Calculated properties

crystal	space group	case	theory	remark	result
CdI2-type HfS2	-	Fe_i, using elemental reference phases for the atomic chemical potentials	r2SCAN+rVV10 with HSE06 band edges	a lower state may be missing; not checked against measurements	formation energy with the Fermi level at midgap -0.29 eV; stable charge state q at midgap E_F 2 e
MgZn3Se4	P-43m, #215	As_i, chemically ordered alloy, elemental reservoirs (Δμ_i = 0 for all species)	HSE	a lower state may be missing; not checked against measurements	formation energy with the Fermi level at midgap 3.00 eV; stable charge state q at midgap E_F 1 e; formation energy E_f of the defect with charge +1 for a Fermi level at the top of the valence band 1.68 eV; formation energy E_f of the defect with charge -1 for a Fermi level at the top of the valence band 5.20 eV
Ga7AlAs8	F-43m, #216	Ti_Al, chemically ordered alloy, elemental reservoirs (Δμ_i = 0 for all species)	r2SCAN with HSE06 band edges	not checked against measurements	formation energy with the Fermi level at midgap 0.82 eV; stable charge state q at midgap E_F 0.00 e
InAlP2	P-4m2, #115	K_In, using elemental reference phases for the atomic chemical potentials	rev-vdW-DF2 with HSE06 band edges	not checked against measurements	formation energy with the Fermi level at midgap 2.74 eV; stable charge state q at midgap E_F -1 e